[r2SCAN+rVV10] tin(II) metaphosphate (SnP2O6) (space group P21/c, monoclinic), (1 1 0)-oriented surface, outermost layer O, subsurface O, P, 3 O, PO, SnO, PO and P: outer atoms move out from slab middle (O) = -0.15 Å
[r2SCAN meta-GGA] Co5Ge3 (1 1 0) surface (space group Cmmm, orthorhombic), outermost layer a half-occupied layer of CoGe, subsurface Co: outer atoms move out from slab middle (Ge) = 0.02 Å, outer atoms move out from slab middle (Co) = -0.33 Å
[r2SCAN meta-GGA] w-boron nitride (11-20) surface (space group P63mc, hexagonal), outermost layer BN, subsurface BN: outer atoms move out from slab middle (B) = -0.21 Å, outer atoms move out from slab middle (N) = -0.04 Å
[r2SCAN meta-GGA] NiZn4 (1 0 1) surface (space group I4/m, tetragonal), outermost layer Zn, subsurface Zn and Ni: outer atoms move out from slab middle (Zn) = -0.16 Å